When A15 Nb is calculated with r²SCAN, the density is 8.34 g/cm³, the energy above competing phases is 103 meV/atom, the cohesive energy is 6.33 eV/atom and the states at Fermi level is 1.29 per eV per atom. Measurements on Nb (Im-3m) find a density of 8.57 g/cm³ (at STP). Measurements on Nb (bcc, Im-3m) find a cohesive energy of 173 kcal/mol (heat of sublimation). When TmCu3I3Br3 [P-31m] is calculated with r²SCAN, the density is 5.24 g/cm³ and the energy above competing phases is 10 meV/atom. When Zn<sub>3</sub>WO<sub>6</sub> [Pa-3, #205] is calculated with r2SCAN+rVV10, the density is 6.62 g/cm³, the energy above competing phases is 77 meV/atom and the cohesive energy is 4.95 eV/atom. We ran r2SCAN+rVV10 on KSc<sub>2</sub>O<sub>2</sub>N [P-3m1, #164] and found that its density is 3.80 g/cm³, its energy above competing phases is 2 meV/atom and its cohesive energy is 6.12 eV/atom. We ran r²SCAN on Ti<sub>6</sub>RhGa [P-6m2, #187] and found that its density is 5.88 g/cm³, its energy above competing phases is 125 meV/atom, its cohesive energy is 4.85 eV/atom and its states at Fermi level is 0.82 per eV per atom. We ran r²SCAN on TiW<sub>2</sub>Au [P4/nmm, #129] and found that its density is 15.76 g/cm³, its energy above competing phases is 9 meV/atom, its cohesive energy is 6.24 eV/atom and its states at Fermi level is 0.30 per eV per atom. When Ir<sub>2</sub>Sn<sub>3</sub> [P6<sub>3</sub>/mmc, #194] is calculated with r²SCAN, the density is 11.92 g/cm³, the energy above competing phases is 21 meV/atom, the cohesive energy is 5.07 eV/atom and the states at Fermi level is 0.32 per eV per atom. We ran r2SCAN+rVV10 on Sc<sub>2</sub>Ge<sub>3</sub>Te [Cmcm, #63] and found that its density is 6.00 g/cm³, its energy above competing phases is 61 meV/atom, its cohesive energy is 4.60 eV/atom and its states at Fermi level is 0.38 per eV per atom.